Crystal & Space group & System & Functional & Remark & ⁶⁹Ga isotropic hyperfine coupling [MHz] & Ga-69 dipolar hyperfine constant A$_{dip}$ (A∥ = A$_{iso}$ + 2A_dip) [MHz] \\
\hline
beta-Ga$_{2}$O$_{3}$ & #12 & technetium replacing gallium, charge +2, spin 1, on the Ga site with 6 O at a mean 2.00 Å, about C1 symmetry, nucleus: Ga with 6 O at 1.91 to 2.16 Å, 3.14 Å from the atom with the most spin & DD-PBE0 on HSE06 geometries & the isotropic part lacks core polarization & 41.5 & 1.88 \\